Calculated properties

ferroelectric orthorhombic hafnium oxide, nitrogen incorporated on the oxygen sublattice adjacent to scandium incorporated on the hafnium sublattice (N_O–Sc_Hf), charge +3, spin 1/2, on the O site with 3 Hf at a mean 2.10 Å, about C1 symmetry, nucleus: Sc with 6 O at 1.96 to 2.27 Å and 1 N at 2.29 Å, part of the defect, 2.29 Å from the atom with the most spin by PBEsol on HSE06 geometries (remark: not checked against measurements; the electron may be partly the host's own) -> quadrupole coupling eQVzz/h of ⁴⁵Sc -32.4 MHz
4H-silicon carbide, scandium incorporated on the silicon sublattice adjacent to fluorine in an interstitial position (Sc_Si–F_i), 4H polytype, charge -1, spin 1/2, on the quasi-cubic site of Si, about C1 symmetry, nucleus: Sc with 1 F at 2.11 Å and 4 C at 2.11 to 2.26 Å, part of the defect, 2.26 Å from the atom with the most spin by HSE06 (remark: not checked against measurements; this charge is never the stable one) -> quadrupole coupling eQVzz/h of ⁴⁵Sc 17.5 MHz, field-gradient asymmetry η 0.75
wurtzite AlN (P63mc), C on N's site next to Sc on Al's site, charge 0, spin 1/2, about C3v symmetry, nucleus: Sc with 3 N at 2.04 to 2.05 Å and 1 C at 2.12 Å, part of the defect, 2.12 Å from the atom with the most spin by PBEsol on HSE06 geometries (remark: not checked against measurements) -> quadrupole coupling eQVzz/h of ⁴⁵Sc -26.4 MHz
HfZrO4 (Pc), Sc on Hf's site next to Ti on Hf's site, polar orthorhombic phase, Hf and Zr in alternate (001) planes, charge 0, spin 1/2, about C1 symmetry, nucleus: Sc with 7 O at 2.10 to 2.32 Å, part of the defect, 2.16 Å from the atom with the most spin by r2SCAN on HSE06 geometries (remark: not checked against measurements; a lower, rearranged state exists; the sign means little, as η is near 1) -> quadrupole coupling eQVzz/h of ⁴⁵Sc -9.78 MHz